Computed values

formula, symmetry, case, functional, result, lab value
Ca2Rh2As, P-1, -, HSE06, density of states within about 0.4 eV of the Fermi level 0.204 states/eV per atom, -
Ta5Mo4, I4/mmm, -, PET-OMat-S (machine-learned potential), lowest optical phonon at the zone centre (negative if imaginary) 99.51 cm⁻¹, -
alpha-As2Te3, C2/m, -, HSE06, calculated widest gap near the Fermi level 0.828 eV; calculated gap between filled and empty levels 0.828 eV, band gap = 1.0 eV (298 K)
GdMnSi, P4/nmm, -, HSE06, density of states within about 0.4 eV of the Fermi level 0.460 states/eV per atom; spin polarisation near the Fermi level -18.75 %; largest spin moment on one atom 7.332 μB, -
Li3Ag2Cu, Amm2, -, r2SCAN, density of states within about 0.4 eV of the Fermi level 0.293 states/eV per atom, -
Ru3Ir, Imm2, "(100) surface, 6.8 Å film", r2SCAN, surface energy 3.6 J/m2, -
(10-10) Ti2Co3Si surface, P63/mmc, 12.4 Å thick, r2SCAN+rVV10, density of states within about 0.2 eV of the Fermi level 0.960 states/eV per atom, -
Ti2TaZn6, P6/mmm, "silver substitutional on zinc, 1-in-18 replacement", HSE06, substitution energy 0.8 eV, -